Computed values

At the HSE06 level, cubic perovskite PbTiO3 shows a HSE06 Fermi surface complexity factor for electrons of 11.7, a me* (HSE06, lightest direction) of 0.73 mₑ, a largest principal electron effective mass (HSE06) of 0.73 mₑ, a minimum vertical separation between the two lowest conduction bands near the CBM (HSE06) of 0.00 eV, an assured n-type complexity factor calculated with the HSE06 hybrid functional of 5.7 and an assured DOS mass md* for electrons from HSE06 of 2.35 mₑ.
At the HSE06 level, InTa7O19 (P-6c2) shows a HSE06 Fermi surface complexity factor for electrons of 1.5, a me* (HSE06, lightest direction) of 1.23 mₑ, a largest principal electron effective mass (HSE06) of 11.08 mₑ, a minimum vertical separation between the two lowest conduction bands near the CBM (HSE06) of 0.00 eV, an assured n-type complexity factor calculated with the HSE06 hybrid functional of 1.5 and an assured DOS mass md* for electrons from HSE06 of 2.34 mₑ.
At the HSE06 level, Ruddlesden-Popper SrLa2Al2O7 (I4/mmm) shows a HSE06 Fermi surface complexity factor for electrons of 1, a me* (HSE06, lightest direction) of 0.60 mₑ, a largest principal electron effective mass (HSE06) of 1.50 mₑ, a minimum vertical separation between the two lowest conduction bands near the CBM (HSE06) of 1.68 eV, an assured n-type complexity factor calculated with the HSE06 hybrid functional of 1 and an assured DOS mass md* for electrons from HSE06 of 0.76 mₑ.
According to HSE06, BaZr2O5 (Pnma) has a HSE06 Fermi surface complexity factor for electrons of 2.1, a me* (HSE06, lightest direction) of 1.35 mₑ, a largest principal electron effective mass (HSE06) of 6.18 mₑ, a minimum vertical separation between the two lowest conduction bands near the CBM (HSE06) of 0.00 eV, an assured n-type complexity factor calculated with the HSE06 hybrid functional of 2.1 and an assured DOS mass md* for electrons from HSE06 of 3.89 mₑ.